Computed values

crystal & symmetry & system & functional & absorption edge at α = 10 μm⁻¹ [eV] & reflectivity at 589 nm [%] & n at 589 nm & extinction coefficient κ (λ = 589 nm) & n at 193 nm & extinction coefficient κ (λ = 193 nm) \\
\hline
Ir₈Te₅S₇ & P1, #1 & +2.4% equibiaxial strain in (001) & hybrid DFT (HSE06) & 1.209 & 48.99 & 4.847 & 1.954 & 1.978 & 2.199 \\
BaSc₄O₇ & Pmmn, #59 & - & hybrid DFT (HSE06) & 6.239 & 9.638 & 1.901 & 0.000 & 2.744 & 0.398 \\
MgTe & P42/mnm & -0.5% uniaxial strain along [100] & hybrid DFT (HSE06) & 4.191 & 15.65 & 2.309 & 0.000 & 2.178 & 2.131 \\
SO₃ (sulphur trioxide) & P2₁/c, #14 & sheared by +4.5% between the [001] and [010] axes & r²SCAN+D3(BJ) & 7.169 & 6.663 & 1.696 & 0.000 & 2.012 & 0.001 \\